At the EAM (force field) level, PtAgCu [No. 44] (at a pressure of 3 GPa) shows an average volume per atom of 13.9 A^3/atom. At the PET-OMat-S (machine-learned potential) level, GaB3SbAs3 [R3m] shows an incompressibility of 95 GPa. At the SevenNet-0 (machine-learned potential) level, cubic Li₃Bi shows a polycrystalline shear modulus in the Voigt-Reuss-Hill approximation of 8.09 GPa, a Young's modulus (Voigt–Reuss–Hill average) of 22.23 GPa, a c11 of 33.42 GPa, a c12 of 27.33 GPa, a c44 of 15.20 GPa and a ν_VRH of 0.374. According to DFT-PBE, LiH [No. 225] (-2% uniaxial deformation along [111]) has a lowest optical phonon frequency at Γ (imaginary shown as negative) of 606.9 1/cm and a mean high-frequency relative permittivity of 4.421. Experiment gives unstrained LiH (Fm-3m) an electronic permittivity of 3.6 (low temperature). According to PBE+D3, CsNaPb₂Br₆ [No. 123] (remark: doubtful: it includes the strain energy of another functional's geometry) has a formation energy per atom of -1.36 eV per atom. According to DFT-PBE, Sr₃TeO₆ [No. 148] (remark: doubtful: it includes the strain energy of another functional's geometry) has a formation energy per atom of -2.17 eV per atom. At the PBE+D3(BJ) level, Be₂BiI [No. 156] (remark: without LO-TO splitting) shows a highest phonon wavenumber at q = 0 (without LO–TO splitting) of 509 1/cm. At the DFT-r2SCAN level, InN (uniaxial [11̄00] strain of +1.5%, laterally clamped) (remark: doubtful: the gap is so narrow that the bands may be crossed or inverted) shows a calculated electronic band gap of 0.03 eV. Experiment gives unstrained InN (P63mc) a band gap of 0.7 eV (300 K, direct).